pristine Si(100) in the p(2×2) buckled-dimer reconstruction after an uptake of 5.1 H atoms nm⁻², recoil ejection of SiH from the surface, T = 0 K, supercell area 1.18 nm², one trajectory following a 9.696 eV outward normal recoil of the whole SiH species, with its Si atom 1.39 Å deeper than the topmost atom and 3 Si–Si bonds to the surface by r²SCAN molecular dynamics -> kinetic energy of the SiH along the normal (at 6.84 fs) 8.62 eV, kinetic energy of the SiH along the normal (at 14.16 fs) 6.39 eV, kinetic energy of the SiH along the normal (at 22.79 fs) 4.16 eV, kinetic energy of the SiH along the normal (at 32.39 fs) 2.96 eV, kinetic energy of the SiH along the normal (at 44.21 fs) 2.20 eV, kinetic energy of the SiH along the normal (at 58.69 fs) 1.55 eV